DFT results

Within HSE06 on r²SCAN geometries, an O atom (bonded to 1 In, 1 Ga and 2 Zn; 3.36 Å from the defect) (the lower in coupling of 2 such) at an O vacancy (charge 0; the missing O was bonded to 2 In and 1 Zn; nearest metals Zn at 1.7 Å, In at 1.9 Å, In at 2.4 Å, Zn at 2.9 Å and Zn at 3.1 Å) in melt-quenched amorphous InGaZnO4 (quench rate 270 K/ps) (remark: such values missed their lab check; a learned potential made the glass) is found to have a C_Q(¹⁷O) of -3.46 MHz.